Be2Cd2Zn3S7 (Cm), neutral Vac_S center (next to 1 Be, 1 Cd and 2 Zn), 42-atom cell | GW (G0W0@r2SCAN) | theoretical largest eigenvalue gap in the neighborhood of the Fermi level 3.257 eV | theoretical E_LUMO − E_HOMO 3.257 eV
(11-20) ScZrN2 surface (R-3m), 8.0 Å film | HSE12s | work function Φ 2.25 eV
CaPdGe (P2_1/c) | SOGGA | density of states within about 0.4 eV of the Fermi energy 0.400 states/eV per atom
MgZr12Al3 (P4/mmm), Sn substituting for Al (site 1 of 2), 1 in 6 | r2SCAN+rVV10 | density of states within about 0.4 eV of the Fermi energy 0.871 states/eV per atom
V3S4 (P6_3/m), N_S center (4-fold site), 1 in 16 | r²SCAN | unit-cell edge length a 9.087 Å | unit-cell edge length c 3.214 Å | mean distance between the dopant and its 4 nearest neighbours 2.139 Å | volumetric strain based on volume per atom -0.403 %
Ru6Al5P (Immm), (001) surface, 6.3 Å film | HSE06 (remark: doubtful: it includes the strain energy of another functional's geometry) | surface energy γ 2.52 J/m²
(1 1 0) rock salt PbPo surface, 13.9 Å film | r²SCAN | nearest-neighbor distance averaged over all atoms 3.148 Å | slab thickness between the outermost nuclei 12.34 Å | separation of the closest pair of atoms 3.131 Å
(10-11) ilmenite-type ZnTiO3 surface, 8.4 Å film | r²SCAN | E_vac − E_VBM 6.92 eV
(1 0 0) WTaAs3 surface (C2/m), 16.6 Å film | HSE12s | theoretical band gap 0.00 eV
(0 0 1) V11Fe surface (Immm), 6.2 Å film | HSE06 | density of states within about 0.2 eV of the Fermi energy 0.951 states/eV per atom
Y2PdGa (P2_1/m), neutral Vac_Y center (next to 4 Ga and 3 Pd), 32-atom cell, from the pure elements | PET-OMat-S (machine-learned potential) | formation energy E_f 2.65 eV
Sr2Rh5Sb4 (Fmmm), Ge_Sb center, 1 in 12 | HSE06 (remark: doubtful: a reported test of magnetic order or of stability may not show what is said of it) | density of states within about 0.4 eV of the Fermi energy 0.374 states/eV per atom
Zr2IrPt3Si4 (P-4m2) | r²SCAN | unit-cell edge length a 3.879 Å | unit-cell edge length c 10.61 Å
TiMo5IrAg (Pmm2), Pb_Ag center, 1 in 4 | r2SCAN+SOC | ΔE_sub 0.10 eV
TaNb5C3Se6 (Cm) | PET-OMat-S (machine-learned potential) (remark: doubtful: it includes the strain energy of another functional's geometry) | formation energy per atom -0.78 eV per atom
(0 1 0) Cu2CdSiS3Se surface (Cm), 3.9 Å film | HISS (remark: doubtful: it includes the strain energy of another functional's geometry) | surface energy γ 0.49 J/m²